Simulation summary

At the HSE06+D3 level, GeSeS (P21/c) shows a calculated band gap of 2.5 eV.
According to r²SCAN+rVV10, YPt₂Si₂ (P4/nmm) has a density ρ of 10.44 g/cm³, a decomposition energy (negative if stable) of -61 meV atom⁻¹, an E_coh of 6.39 eV atom⁻¹ and an electronic density of states at the Fermi level N(EF) of 0.44 per eV per atom.